Crystal & Functional & Remark & Standard deviation over sites of the occupied Kohn-Sham level of H, charge -1 [eV] \\
\hline
H interstitial in amorphous In-Ga-Zn-O (In:Ga:Zn = 3:1:2) & HSE06 & a learned potential made the glass; probably too shallow; leaves out levels buried in the valence band & 0.20 \\
interstitial H in amorphous In-Ga-Zn oxide (In:Ga:Zn = 4:1:1) & HSE06 (relaxed in HSE06) & a learned potential made the glass; probably too shallow; leaves out levels buried in the valence band & 0.12 \\
interstitial H in non-crystalline Ga-Zn oxide of metal ratio Ga:Zn = 1:1 & DD-PBE0 & a learned potential made the glass; leaves out levels buried in the valence band & 0.25 \\
interstitial H in amorphous In-Ga-Zn oxide (In:Ga:Zn = 2:1:3) & HSE06 (relaxed in HSE06) & a learned potential made the glass; probably too shallow; leaves out levels buried in the valence band & 0.19 \\
interstitial H in non-crystalline In-Ga oxide of metal ratio In:Ga = 1:5 & DD-PBE0 & a learned potential made the glass; leaves out levels buried in the valence band & 0.22 \\